Computed values

| Crystal | Space group | Theory | Result |
|---|---|---|---|
| K2LiVSe4 | Fddd | r2SCAN+rVV10 | conduction-band effective mass 2.00 mₑ |
| TbCr6Ge6 | Amm2 | r²SCAN | average Bader volume of Tb 16.3 Å³; average Bader volume of Cr 12.2 Å³; average Bader volume of Ge 19.5 Å³ |
| ScZrMnSi2 | C2/m | r²SCAN | absolute value of the nuclear quadrupole coupling constant of zirconium 17.5 MHz; position of the highest-frequency peak in the zirconium NQR spectrum 5.14 MHz; electric field gradient (EFG) Vzz at manganese nuclei -2.16 ×10²¹ V/m²; (Vxx − Vyy)/Vzz at the Mn site 0.27; absolute value of the nuclear quadrupole coupling constant of manganese 17.2 MHz; position of the highest-frequency peak in the manganese NQR spectrum 5.10 MHz |
| C15H10MnO7 | C2/c | r2SCAN+rVV10 | mean Mn spin moment together with the spin it induces in its surroundings 5 Bohr magnetons |
| ScMg3 | P4/mmm | r²SCAN | average Bader charge of Sc 0.86 e; average Bader charge of Mg -0.29 e |
| Au2AgSb | Pmc2_1 | r²SCAN | resistivity × MFP, worst axis 13.6 ×10⁻¹⁶ Ω m² |
| BaNiAs2 | Fmm2 | r²SCAN | atomic volume 23.7 Å3/atom |
| LiTb5Sn3 | P6_3/mcm | r²SCAN | reflectivity for light of wavelength 450 nm 42 %; reflectivity for light of wavelength 550 nm 46 %; reflectivity for light of wavelength 633 nm 49 %; reflectivity for light of wavelength 650 nm 49 % |
| Co5PdPt2 | I4/mmm | r²SCAN | mass density 12.9 g/cm³ |
| SrAu2Sb2 | P4/nmm | r2SCAN+rVV10 | resistivity × MFP, worst axis 45.2 ×10⁻¹⁶ Ω m² |
| Sc2(SeO4)3 | P2_1/c | HSE06 | computed Eg (direct) 6.12 eV; computed Eg^SOC 6.12 eV |
| CaYCuSe2S | Cmcm | HSE06 | computed E_gap 1.86 eV |
| Hf3InC | Cmcm | r²SCAN | CIELAB lightness L* 74; CIELAB a* 0.00; b* value 3; CIE 1976 a,b chroma 3 |
| LiFeSi2O6 | P21/c | HSE06 | computed Eg (direct) 4.10 eV |
| Cu2CrTe4 | I-42m | r2SCAN+rVV10 | magnetic moment 0.00 μB per atom |
| MgMoB4 | Immm | r²SCAN | interband contribution to ε2 at 3 eV 8.3; interband contribution to ε2 at 5 eV 11 |